DFT results

BaHfInSi2 (space group Cmmm)
functional: DFT-PBE
mean atomic volume: 24.5 Å³ per atom

demicheleite-(I) (bismuth thioiodide) (space group #62), -4.5% uniaxial strain along [100], other dimensions held
functional: rev-vdW-DF2
average electron effective mass: 0.32 mₑ